Calculated properties

crystal  space group  case  functional  result
Ta2CoC  P63/mmc  no spin  DFT-r2SCAN  modulus of rigidity (G) 92 GPa; Young's modulus (Y) 245 GPa
Fe2OF4  P2/m  transition: Néel  PBE+U fit to orders  Curie–Weiss temperature ΘCW from exchange parameters fitted to magnetic orderings -1113 K; spin-wave bandwidth (total-energy mapping method) 106 meV; spin-wave velocity vsw from exchange constants fitted to different magnetic orders 29.5 km/s